clean C54 TiSi2(001) versus amorphous HfO2 with 6.7 OH groups per nm², initial uptake of tetrakis(dimethylamido)hafnium after the inhibitor 3-hexyne (100 Pa; a layer with a one-molecule gap in each cell wherever it stays), under 10 Pa of precursor; transition-state theory on r2SCAN+rVV10 (no better than guessing on published processes) (remark: this method missed its lab check on sticking probabilities; first steps on ideal surfaces, not a film's selectivity; one patch of a glass that a learned potential made; the limits are for a further step that takes 1 s or no time; the slab has a lower form; this approach missed its lab check on selectivity; uptake on TiSi2(001) is rough); lower limit of log10 of the uptake rate on TiSi2(001) over that on HfO2 at 150 °C -4.7; upper-bound log10 uptake-rate ratio TiSi2(001)/HfO2 at 150 °C 0.0